AlH(CH<sub>3</sub>)<sub>2</sub>* → AlH(CH<sub>3</sub>)* + CH<sub>3</sub>* over IrAl(110) terminated by Al and Ir, PF<sub>3</sub> precoverage 2.9 nm⁻², in-plane cell area 1.02 nm² | optB88-vdW//rev-vdW-DF2 (remark: the same calculation in rev-vdW-DF2 missed its lab check on clean surfaces' barriers; a bond is so stretched that an adsorbate may be little more than its pieces; the layer rearranges into a higher form than its reference, and a lower one may exist) | activation barrier relative to the adsorbed reactant: 0.46 eV | E<sub>a</sub> of the reverse step, with the products adsorbed apart as the reference: 0.75 eV
reaction Ru(Me-amd)2(CO)2* → Ru(Me-amd)(CO)2* + Me-amd* on Ru(0001) precovered with 5.0 H per nm², 1.59 nm² cell, Me-amd: N,N'-dimethylacetamidinate | rev-vdW-DF2 (remark: this method missed its lab check on clean surfaces' barriers; the search may have missed a lower arrangement of the layer) | activation barrier relative to the adsorbed reactant: 0.39 eV | transition-state level on the energy profile, with the gas-phase reactant as zero: -4.13 eV
reaction NiCp(NO)* → Ni(cyclo[CCHCHCHCH])(NO)* + H* on Ni/Si-terminated NiSi(111) precovered with 5.2 CH3 per nm², in-plane cell area 1.16 nm² | RPBE//rev-vdW-DF2 (remark: the layer rearranges into a higher form than its reference, and a lower one may exist; an adsorbed state may be short-lived; the barrier may be too high, as the path starts above the reactants' lowest state; the reactant is unbound in this method, so this means little) | activation barrier relative to the adsorbed reactant: 1.77 eV
the reaction Rh(EtCp)(chd)* → Rh(cyclo[C(CHCH3)CHCHCHCH])(chd)* + H* on Rh(211) precovered with 7.3 CO per nm², 1.78 nm² cell, chd: 1,3-cyclohexadiene | r2SCAN+rVV10//rev-vdW-DF2 (remark: the same calculation in rev-vdW-DF2 missed its lab check on clean surfaces' barriers; the slab's lower magnetic state isn't used) | activation barrier relative to the adsorbed reactant: 0.63 eV | transition-state level on the energy profile, with the gas-phase reactant as zero: -2.60 eV
AlCl3* → AlCl2* + Cl* on Al/Co-terminated CoAl(110) with 3.3 preadsorbed PF3 per nm², lateral cell area: 0.91 nm² | optB88-vdW//rev-vdW-DF2 (remark: the same calculation in rev-vdW-DF2 missed its lab check on clean surfaces' barriers; further bonds break past the saddle) | activation barrier relative to the adsorbed reactant: 0.39 eV | transition-state level on the energy profile, with the gas-phase reactant as zero: -1.53 eV | change in transition-state energy from the clean surface, with both energies relative to the gas: -0.01 eV
TaN(10-11) surface reaction Ta(CH<sub>3</sub>O)<sub>2</sub>(NH<sub>2</sub>)* → Ta(CH<sub>3</sub>O)<sub>2</sub>(NH)* + H* (ε phase, N-terminated slab) | r2SCAN+rVV10//rev-vdW-DF2 (remark: the same calculation in rev-vdW-DF2 missed its lab check; the barrier may be too low, as DFT didn't follow the whole path) | activation barrier relative to the adsorbed reactant: 0.66 eV
reaction IrCp(CO)2* → Ir(CO)2* + (Cp)* on Ir(111) precovered with 1.9 (Cp) per nm², in-plane cell area 1.61 nm² | r2SCAN+rVV10//rev-vdW-DF2 (remark: the same calculation in rev-vdW-DF2 missed its lab check on clean surfaces' barriers; an adsorbate's ring lies on the surface, and has nearly left its metal; the layer has a lower arrangement that the search missed) | activation barrier relative to the adsorbed reactant: 0.65 eV
reaction Hf(MeCp)2(NH3)* → Hf(MeCp)(NH3)* + (MeCp)* on Hf/N-terminated HfN(100) | r2SCAN+rVV10//rev-vdW-DF2 (remark: the same calculation in rev-vdW-DF2 missed its lab check) | activation barrier relative to the adsorbed reactant: 0.75 eV
CH<sub>3</sub>N* → CH<sub>2</sub>N* + H* on the Al-terminated D0₂₃ ZrAl<sub>3</sub>(110) surface | rev-vdW-DF2 (remark: this method missed its lab check) | activation barrier relative to the adsorbed reactant: 1.04 eV
the reaction SiH2I2* → SiHI2* + H* on Si-terminated NiSi2(111) precovered with 7.8 CO per nm², 1.15 nm² cell | r2SCAN+rVV10//rev-vdW-DF2 (remark: the same calculation in rev-vdW-DF2 missed its lab check on clean surfaces' barriers; the surface itself rearranges; the layer rearranges into a lower form than its reference; the layer has a lower arrangement that the search missed; counts from the reactant's rearranged layer; the top may be too high, as its layer is in a higher form than the reactant's; the layer is metastable) | activation barrier relative to the adsorbed reactant: 1.03 eV
the reaction AlH(CH3)2* → Al(CH3)2* + H* on Al/Rh-terminated RhAl(110) precovered with 15.8 Al per nm², 1.01 nm² cell | r2SCAN+rVV10//rev-vdW-DF2 (remark: the same calculation in rev-vdW-DF2 missed its lab check on clean surfaces' barriers; the surface itself rearranges) | activation barrier relative to the adsorbed reactant: 0.36 eV | E<sub>a</sub> of the reverse step, with the products adsorbed apart as the reference: 0.09 eV | transition-state level on the energy profile, with the gas-phase reactant as zero: -1.18 eV
elementary step Al(CH<sub>3</sub>)<sub>3</sub>Cl* + * → Al(CH<sub>3</sub>)<sub>3</sub>* + Cl* on W(110) | optB88-vdW//rev-vdW-DF2 (remark: the same calculation in rev-vdW-DF2 missed its lab check; a bond is so stretched that an adsorbate may be little more than its pieces; only an estimate, as no saddle converged; further bonds break past the saddle) | activation barrier relative to the adsorbed reactant: 0.23 eV
reaction NiCp(NO)* → Ni(Cp)* + NO* on Al-terminated Ni2Al3(10-11) | r2SCAN+rVV10//rev-vdW-DF2 (remark: the same calculation in rev-vdW-DF2 missed its lab check; it probably has a faster way to split; only an estimate, as no saddle converged; further bonds break past the saddle) | activation barrier relative to the adsorbed reactant: 0.38 eV | transition-state level on the energy profile, with the gas-phase reactant as zero: -3.23 eV
*AlH(CH<sub>3</sub>)<sub>2</sub> decomposition to *AlH(CH<sub>3</sub>) + *CH<sub>3</sub> over the Al-terminated (100) facet of RuAl already covered by 22.3 Ru adatoms per nm², in-plane cell area 1.07 nm² | RPBE//rev-vdW-DF2 (remark: a bond is so stretched that an adsorbate may be little more than its pieces; the program warned about an electronic state; an adsorbed state may be short-lived; it may split as it lands; the layer has a lower arrangement that the search missed; the layer is metastable; further bonds break past the saddle) | activation barrier relative to the adsorbed reactant: 0.11 eV
reaction Al(acac)(CH3)* → Al(acac)* + CH3* on Al-terminated NiAl(100), acac: acetylacetonate | rev-vdW-DF2 (remark: this method missed its lab check) | activation barrier relative to the adsorbed reactant: 1.27 eV
reaction Al(CH3)2Cl* → Al(CH3)Cl* + CH3* on Al-terminated γ-TiAl(110) precovered with 6.6 I per nm², in-plane cell area 1.37 nm² | r2SCAN+rVV10//rev-vdW-DF2 (remark: the same calculation in rev-vdW-DF2 missed its lab check on clean surfaces' barriers; the surface itself rearranges; the layer rearranges into a higher form than its reference, and a lower one may exist; an adsorbed state may be short-lived; the saddle has no imaginary mode on a rigid slab; may include a further rebuilding of the surface; the slab's lower magnetic state isn't used) | activation barrier relative to the adsorbed reactant: 1.71 eV
Al(CH<sub>3</sub>)<sub>3</sub>Cl* → Al(CH<sub>3</sub>)<sub>2</sub>Cl* + CH<sub>3</sub>* on the Al/Cu-terminated θ-CuAl<sub>2</sub>(101) surface | rev-vdW-DF2 (remark: this method missed its lab check) | activation barrier relative to the adsorbed reactant: 0.18 eV
the reaction Co(CH2CHCH2)* → Co* + CH2CHCH2* on Co/Si-terminated CoSi2(110) | optB88-vdW//rev-vdW-DF2 (remark: the same calculation in rev-vdW-DF2 missed its lab check) | activation barrier relative to the adsorbed reactant: 0.54 eV
the reaction Ta((CH3)3CN)* → Ta* + (CH3)3CN* on Al-terminated Al3Ta(110) precovered with 17.2 Al per nm², 1.4 nm² cell | optB88-vdW//rev-vdW-DF2 (remark: the same calculation in rev-vdW-DF2 missed its lab check on clean surfaces' barriers; the surface itself rearranges; the layer rearranges into a higher form than its reference, and a lower one may exist; an adsorbed state may be short-lived; the barrier may be far too high, as the path may not begin at the reactant's lowest pose; a lower path, on which other bonds change too, may exist; only an estimate, as no saddle converged) | activation barrier relative to the adsorbed reactant: 2.63 eV
bond scission in SiF<sub>4</sub>* giving SiF<sub>3</sub>* + F* on Si-terminated tetragonal WSi<sub>2</sub>(112) after adsorption of an additional 14.5 Si atoms nm⁻², in-plane cell area 1.24 nm² | rev-vdW-DF2 (remark: this method missed its lab check on clean surfaces' barriers; an adsorbed state may be short-lived; the barrier may be far too high, as the path may not begin at the reactant's lowest pose; the search may have missed a lower arrangement of the layer; DFT didn't follow the whole path) | activation barrier relative to the adsorbed reactant: 0.72 eV
the reaction MoBr4* → MoBr3* + Br* on Mo(110) precovered with 14.3 Zn per nm², 1.12 nm² cell | RPBE//rev-vdW-DF2 | activation barrier relative to the adsorbed reactant: 0.66 eV | transition-state level on the energy profile, with the gas-phase reactant as zero: -0.11 eV
reaction IrF* → Ir* + F* on Si-terminated IrSi(011) (axes b < a < c) precovered with 5.1 F per nm², in-plane cell area 1.57 nm² | r2SCAN+rVV10//rev-vdW-DF2 (remark: the same calculation in rev-vdW-DF2 missed its lab check on clean surfaces' barriers; the surface itself rearranges) | activation barrier relative to the adsorbed reactant: 0.51 eV
SiBr<sub>2</sub>* → SiBr* + Br* on Si-terminated HfSi(210) (b < c < a) | rev-vdW-DF2 (remark: this method missed its lab check) | activation barrier relative to the adsorbed reactant: 0.11 eV | transition-state level on the energy profile, with the gas-phase reactant as zero: -2.79 eV
adsorbed CHNH<sub>2</sub> → adsorbed CNH<sub>2</sub> + adsorbed H on η2-CuAl(001) with Al/Cu termination, lattice axes labelled so that b < c < a | optB88-vdW//rev-vdW-DF2 (remark: the same calculation in rev-vdW-DF2 missed its lab check) | activation barrier relative to the adsorbed reactant: 1.52 eV
the reaction Sc(Me-amd)Cp2* → Sc(CH3NC(CH3)NCH2)Cp2* + H* on Al/Sc-terminated Al3Sc(111) precovered with 2.0 (Cp) per nm², 2.03 nm² cell, Me-amd: N,N'-dimethylacetamidinate | RPBE//rev-vdW-DF2 (remark: the reactant is unbound in this method, so this means little) | activation barrier relative to the adsorbed reactant: 1.34 eV
the reaction SiH3OCH3* → CH3O* + SiH3* on Si-terminated ZrSi2(021) (axes c < a < b) | r2SCAN+rVV10//rev-vdW-DF2 (remark: the same calculation in rev-vdW-DF2 missed its lab check) | activation barrier relative to the adsorbed reactant: 0.23 eV | transition-state level on the energy profile, with the gas-phase reactant as zero: -0.82 eV
reaction Si2Cl6* → 2 SiCl3* on Si-terminated tetragonal MoSi2(112) precovered with 3.0 (Cp) per nm², in-plane cell area 1.65 nm² | r2SCAN+rVV10//rev-vdW-DF2 (remark: the same calculation in rev-vdW-DF2 missed its lab check on clean surfaces' barriers; the surface itself rearranges; the layer rearranges into a higher form than its reference, and a lower one may exist; the search may have missed a lower arrangement of the layer; DFT didn't follow the whole path; further bonds break past the saddle) | activation barrier relative to the adsorbed reactant: 2.38 eV | transition-state level on the energy profile, with the gas-phase reactant as zero: 1.75 eV
reaction Ti(Cp)* → Ti* + (Cp)* on Si/Ti-terminated Ti5Si3(0001) | optB88-vdW//rev-vdW-DF2 (remark: the same calculation in rev-vdW-DF2 missed its lab check) | activation barrier relative to the adsorbed reactant: 1.35 eV
decomposition of SiH<sub>3</sub>SiH<sub>2</sub>* to SiH<sub>3</sub>* + SiH<sub>2</sub>* on Si-terminated Mo<sub>3</sub>Si(110) with an overlayer of 14.8 Si atoms nm⁻², in-plane cell area 1.35 nm² | rev-vdW-DF2 (remark: this method missed its lab check on clean surfaces' barriers; the layer has a lower arrangement that the search missed) | activation barrier relative to the adsorbed reactant: 0.97 eV | change in transition-state energy from the clean surface, with both energies relative to the gas: 1.82 eV